The Si_Sn[0] defect (next to 3 Ge and 1 Si) in Sn₂GeSi [#156] (32-atom cell, from the pure elements) was studied in PBEsol, where its formation energy E_f equals 0.1 eV.
The V_Cd[0] defect in CdHg₃Te₄ [#215] (32-atom cell, from the pure elements) was studied in PET-OMat-S+D3(BJ) (machine-learned potential), where its formation energy E_f equals 1.6 eV.
Within PET-OMat-S+D3(BJ) (machine-learned potential), the V_S[0] defect (next to 1 Cd and 3 Zn) in Cd₃ZnS₂Se₂ [#156] (32-atom cell, from the pure elements) is found to have a formation energy E_f of 3.0 eV.
Within r²SCAN+D3(BJ)-ATM, a neutral As vacancy (site 4 of 5) in In6PAs5 [P3m1] (36-atom cell, from the pure elements) (remark: doubtful: it includes the strain energy of another functional's geometry) is found to have a formation energy E_f of 3.0 eV.